Computed values

With transition-state theory on rev-vdW-DF2//r²SCAN+rVV10, we obtain for the reaction HfCpCl3 → HfCl3* + C5H5* (HfCpCl3 = trichloro(cyclopentadienyl)hafnium) on clean (001) surface of C54-type TiSi2 (1.57 nm² supercell, gas pressure 10 Pa) (remark: this method missed its lab check on sticking probabilities; a higher saddle may lie on the way; includes a rearrangement of the surface; other bonds change too; the slab has a lower form; with estimated vibrations) a log10 of the rate constant of the reaction from the adsorbed state in s⁻¹ (250 °C) of 10.2.
With HISS, we obtain for a near-interface Ga dangling bond backed by three N, Si3N4 on the polar faces of Al0.25Ga0.75N (0.6 Å into the Al0.25Ga0.75N from interface 1, the metal face, (0001), of Al0.25Ga0.75N against Si3N4, total charge +1, reaction: Ga-H + H on an anion → bare Ga + H2) (remark: one path at one site in one model; not checked against measurements) a forward barrier of 1.45 eV, a reverse barrier of 0.50 eV and a reaction energy (final less initial state) of 0.96 eV.